DFT results

- YInCu2O2Se2 (P4mm): DFT (LDA) (remark: doubtful: it includes the strain energy of another functional's geometry) energy of formation -1.43 eV/atom
- Zn8SSe2Te5 (Pmm2): DFT-PBEsol energy of formation -0.49 eV/atom
- BeMgO2 (I-42d): DFT-r2SCAN energy of formation -2.88 eV/atom
- FePtPdMn (I-4m2): SevenNet-l3i5 (machine-learned potential) (remark: not the ground state) energy of formation -0.25 eV/atom
- GeSiC2 (R3m): DFT-HSE06 (remark: doubtful: it includes the strain energy of another functional's geometry) energy of formation 0.68 eV/atom
- Ba7GaBi2O2 (I4/mmm): DFT-r2SCAN energy of formation -1.53 eV/atom
- Ti2Ir2Co2ZnAl (P-4m2): DFT-PBEsol energy of formation -0.68 eV/atom
- Mn2FePt2CoAl2 (P-4m2): TM (remark: doubtful: it includes the strain energy of another functional's geometry) energy of formation -0.51 eV/atom
- CaUSi4 (C2/c): DFT-PBEsol energy of formation -0.31 eV/atom
- GeO2 (germanium(IV) oxide) (I4_1/amd): SevenNet-l3i5 (machine-learned potential) energy of formation -1.54 eV/atom; vs experimental value: GeO2 (phase not stated): formation enthalpy = -128.6 kcal/mol (298 K)
- HfZrNi4 (P-3m1): OFR2 (remark: doubtful: it includes the strain energy of another functional's geometry) energy of formation -0.44 eV/atom
- Co3GeSi (Cmcm), FM state: DFT-PBEsol energy of formation -0.29 eV/atom
- Ni3Bi (I4/mmm): OFR2 energy of formation 0.19 eV/atom
- NbWS4 (P2/m): r²SCAN+rVV10 energy of formation -0.95 eV/atom
- Li3AsSSe3 (Cc): DFT-r2SCAN energy of formation -0.74 eV/atom
- MgZn4S4Te (I-4m2): DFT-r2SCAN energy of formation -0.99 eV/atom
- TaNbSe (I4mm): PET-MAD-S 1.6 (machine-learned potential) (remark: doubtful: it includes the strain energy of another functional's geometry) energy of formation -0.58 eV/atom
- HfZrCo2Zn2 (Amm2): rMS-RPBEl (remark: doubtful: it includes the strain energy of another functional's geometry) energy of formation -0.36 eV/atom
- HfNbW2Si2 (Amm2): DFT-PBEsol energy of formation -0.18 eV/atom
- Cu2CdSiS3Te (Cm): DFT-r2SCAN energy of formation -0.51 eV/atom
- Ta2AlC MAX phase (P6_3/mmc): DFT-PBEsol energy of formation -0.58 eV/atom
- LiAgGe2 (P-6m2): WC energy of formation 0.57 eV/atom
- CaZr2Pt3 (P4/mmm): DFT-PBEsol energy of formation -0.95 eV/atom
- Sn2CdS3 (Cmmm), Amm2 site ordering: DFT-PBEsol energy of formation -0.48 eV/atom